{"formula": "InMnSi", "sg": "Pnma", "case": "in the MnAlSi lattice", "xc": "HSEsol", "calculated band-gap energy [eV]": 1.57}